Calculated properties

| compound | space group | system | theory | remark | result |
|---|---|---|---|---|---|
| a-InGaZnO4 functionalized with OH at 6.9 groups/nm² | - | surface O atom (bonded to H and Ga, and to Si of the adsorbate; donating an H bond to O; 0.4 Å above the adsorbate-free surface's top heavy atom) beside intact adsorbed SiH2Cl2, adsorbed at a surface density of 0.86 × 10¹⁴ per cm² | r2SCAN on r2SCAN+rVV10 geometries | one small patch, and a learned potential made the glass; the surface is metastable, as it has a lower form; at best metastable, as a reacted form is lower | Bader charge of O (ground state) -1.42 e; Bader charge of O (with the core hole, counting its charge) -0.88 e |
| pair of neutral Br and Hf atoms in vacuum | - | lowest-energy electronic solution found, vs. two non-interacting atoms | scalar-relativistic MP2 | not checked against measurements; lacks spin-orbit coupling, which matters here | interaction energy (1.8 Å apart) 2.610 eV |
| H-capped silicon (100)-(2×1) surface, one H on each atom of the dimers | - | reaction Si-H* + SiH3Cl → Si-SiH2Cl* + H2, 1.18 nm² surface unit cell, gas-phase pressure of 10 Pa | transition-state theory on optB88-vdW//r2SCAN+rVV10 | r2SCAN+rVV10 missed its lab check on sticking probabilities; with estimated vibrations | log10 of the rate constant of the reaction from the adsorbed state in s⁻¹ (250 °C) -6.9 |
| monoclinic HfO2 | P21/c | interstitial C, in its lowest form at each charge | r2SCAN meta-GGA | not checked against measurements | transition level above valence band (+2/+1) 2.70 eV; pressure coefficient of the transition level's height above the valence band (+2/+1) -8 meV/GPa; pressure coefficient of the transition level's depth below the conduction band (+2/+1) 14 meV/GPa |
| hydroxylated α-Al2O3(0001) with 15.3 bridging OH/nm² | - | reaction O-H* + AlCl3 → O-AlCl2* + HCl (first ligand exchange), 1.37 nm² surface cell | rev-vdW-DF2//r2SCAN+rVV10 | not checked against measurements | adsorption energy before reaction (negative if bound) -2.71 eV; reaction energy (from the separated reactants to the separated products) -1.48 eV; reaction energy (from the separated reactants to the separated products, at the best site found) -1.71 eV; reaction energy (from the separated reactants to the adsorbed products, before desorption) -2.03 eV; desorption energy of the gaseous product 0.54 eV |
| 4H-carborundum | #186 | O_i–H_i center, 4H polytype, +1 charge state, C site with 4 Si neighbors at 1.88–1.90 Å | r2SCAN meta-GGA | such values missed their lab check; the frozen core may make Si's shifts 10 to 20% too large | initial-state Si 2p binding-energy shift from the perfect crystal (one atom 1.6 Å from the defect's centre) 1.19 eV; initial-state Si 2p binding-energy shift from the perfect crystal (mean over 2 atoms 2.3 Å from the defect's centre) 0.19 eV; initial-state Si 2p binding-energy shift from the perfect crystal (one atom 2.6 Å from the defect's centre) 1.17 eV; initial-state Si 2p binding-energy shift from the perfect crystal (mean over 2 atoms 3.1 Å from the defect's centre) 0.47 eV |
| second transition state in the aqueous oxidation of the Ge-Si bond of GeH(OH)2-SiH3 (a cluster model of SiGe) by HO2⁻ | - | 3 further explicit waters, etchant at 1 mol/L, multistep oxidation; at this point: Ge-O forms, Ge-Si breaks and O-O breaks | B3LYP-D4/C-PCM | - | Ge-Si distance (bond to the leaving group) 2.763 Å; magnitude of the imaginary frequency 402 cm-1; Ge-O distance (forming bond) 2.590 Å; angle between the forming bond and the bond to the leaving group 37 degrees |
| Cl on O's site in amorphous In-Zn oxide (In:Zn = 2:1) | - | at an O site originally bonded to Zn at 1.87 Å, In at 2.04 Å, Zn at 2.05 Å, Fermi level at the conduction band minimum, against ½Cl2 and ½O2 | DD-PBE0 | a learned potential made the glass; not checked against measurements; one site in one model | formation energy (charge +1) 1.07 eV; formation energy (charge -1) 1.77 eV |
| [Ni(NH3)5(H2O)]²⁺(aq) | - | octahedral, S = 1 | ωB97M-V/SMD//B3LYP-D4 with no outer waters | - | HOMO energy -9.189 eV; LUMO energy (may be a diffuse state) 0.681 eV; continuum solvation energy -805.6 kJ/mol; dipole moment (about the center of mass) 2.11 D |
| W | Im-3m | free-standing 1.83 nm thick (111) film, 20 atomic layers, 300 K, current along [10-1] | r2SCAN meta-GGA | not checked against measurements | ballistic conductance per width 9.04 G₀/nm; ballistic conductance per cross-sectional area 0.382 ×10¹⁵ S/m²; ratio to the bulk's ballistic conductance per area 0.483; ratio to the bulk's conductivity (at the same constant relaxation time) 0.233 |
| gaseous ReF3⁻ | - | quartet, anion of: rhenium trifluoride | ωB97X-D3(BJ) | - | harmonic wavenumber (mode 1 of 6 in ascending order) 94 cm-1; harmonic wavenumber (mode 2 of 6 in ascending order) 175 cm-1; harmonic wavenumber (mode 3 of 6 in ascending order) 252 cm-1; harmonic wavenumber (mode 4 of 6 in ascending order) 544 cm-1; harmonic wavenumber (mode 5 of 6 in ascending order) 574 cm-1; harmonic wavenumber (mode 6 of 6 in ascending order) 601 cm-1 |
| metathesis reaction Al(CH3)2Cl + BH3 → AlH(CH3)2 + BH2Cl in the gas phase | - | - | r2SCAN-D4//ωB97X-D3(BJ) | not checked against measurements | reaction enthalpy at 298 K 73.1 kJ/mol |